DFT results

## Ba₂CePaSb₄ in P2/m, 121Sb Mössbauer effect
r2SCAN+rVV10 results
mean isomer shift against InSb: 0.87 mm/s

## AlMn₂Ti in Fm3̄m
r2SCAN meta-GGA results
calculated band gap: 0.0 eV

## Mg₈Pt in I4/mmm
r2SCAN meta-GGA results
states at Fermi level with spin-orbit coupling: 0.32 per eV per atom
cohesive energy with spin-orbit coupling: 2.29 eV/atom

## FrLiCdS2 in I-4m2
r2SCAN+rVV10 results
electrons per atom (filled shells, Cd 4d): 10
band centre from the valence band top (filled shells, Cd 4d): -7.58 eV
electrons per atom (filled shells, S 3p): 5.3
band centre from the valence band top (filled shells, S 3p): -1.38 eV